Computed values

HSE06 hybrid DFT predicts that Ge3SnO8 (Cmmm, orthorhombic) has a computed band gap Eg of 3.30 eV.
HSE06 hybrid DFT gives NaLi2MoF6 (sodium lithium molybdenum fluoride) (R-3, rhombohedral) (-1.5% [0001] uniaxial strain) a net magnetic moment μ of 0.30 μB/atom.
HSE06 hybrid DFT predicts that BaTi2O5 (barium titanium oxide) (C2, monoclinic) has a computed min. direct gap of 4.309 eV.
rVV10 predicts that HfMoPtS6 (hafnium molybdenum platinum sulfide) (P3m1, trigonal) has an average volume per atom of 20.3 Å3/atom.